Calculations on the 36 Ga atoms in amorphous In-Ga oxide (In:Ga = 1:1) (defect-free, quenched sample 5) with LAK on r²SCAN geometries (remark: such values missed their lab check; a learned potential made the glass) yield a mean size of the quadrupole coupling C_Q of ⁷¹Ga (over all) of 16.3 MHz, a mean size of the quadrupole coupling C_Q of ⁷¹Ga (over the 23 bonded to 4 O) of 17.4 MHz and a mean size of the quadrupole coupling C_Q of ⁷¹Ga (over the 11 bonded to 5 O) of 14.6 MHz.
With LAK on r²SCAN geometries, we obtain for the 24 Ga atoms in amorphous In-Ga mixed oxide with a molar In-to-Ga ratio of 2:1 (sample 4, generated by quenching, no defect introduced) (remark: such values missed their lab check; a learned potential made the glass) a mean size of the quadrupole coupling C_Q of ⁷¹Ga (over all) of 18.4 MHz, a mean size of the quadrupole coupling C_Q of ⁷¹Ga (over the 7 bonded to 4 O) of 19.7 MHz and a mean size of the quadrupole coupling C_Q of ⁷¹Ga (over the 16 bonded to 5 O) of 18.1 MHz.
With LAK on r²SCAN geometries, we obtain for the 18 Ga atoms in amorphous In-Ga-Zn oxide (In:Ga:Zn = 1:1:2) (defect-free, quenched sample 7) (remark: such values missed their lab check; a learned potential made the glass) a mean size of the quadrupole coupling C_Q of ⁷¹Ga (over all) of 15.8 MHz and a mean size of the quadrupole coupling C_Q of ⁷¹Ga (over the 17 bonded to 4 O) of 15.5 MHz.
Calculations on the 14 Ga atoms in amorphous In-Ga-Zn-O (In:Ga:Zn = 3:1:1) (sample 8, generated by quenching, no defect introduced) with LAK on r²SCAN geometries (remark: such values missed their lab check; a learned potential made the glass) yield a mean size of the quadrupole coupling C_Q of ⁷¹Ga (over all) of 15.5 MHz, a mean size of the quadrupole coupling C_Q of ⁷¹Ga (over the 8 bonded to 4 O) of 14.3 MHz and a mean size of the quadrupole coupling C_Q of ⁷¹Ga (over the 5 bonded to 5 O) of 16.9 MHz.
With r²SCAN with semicore states, we obtain for the 36 Ga atoms in amorphous In-Ga-Zn-O (In:Ga:Zn = 1:2:1) (sample 6, generated by quenching, no defect introduced) (remark: such values missed their lab check; a learned potential made the glass) a mean size of the quadrupole coupling C_Q of ⁷¹Ga (over all) of 19.2 MHz, a mean size of the quadrupole coupling C_Q of ⁷¹Ga (over the 30 bonded to 4 O) of 19.4 MHz and a mean size of the quadrupole coupling C_Q of ⁷¹Ga (over the 6 bonded to 5 O) of 18.2 MHz.